First-principles data

Compound	Symmetry	System	Theory	Refractive index at 589 nm (for photon energies below the direct gap)	Double refraction at 589 nm (if that is longer than the direct-gap wavelength)
zincospiroffite (Zn₂Te₃O₈)	-	gap: HSE06, wavelength: 589, thickness: 500	r2SCAN with independent particles and HSE06's gap, at 589 nm	2.03	0.152
Ti₃GeO₈	Cmmm	gap: HSE06, wavelength: 589, thickness: 500	r2SCAN+rVV10 with independent particles and HSE06's gap, at 589 nm	2.43	0.175
distorted infinite-layer CaFeO₂	-	gap: own, wavelength: 589, thickness: 500	r2SCAN+U with independent particles and r2SCAN+U's gap, at 589 nm	2.28	0.211
Li₂W₂O₇	P1̄	gap: HSE06, wavelength: 589, thickness: 500	r2SCAN with independent particles and HSE06's gap, at 589 nm	2.027	0.115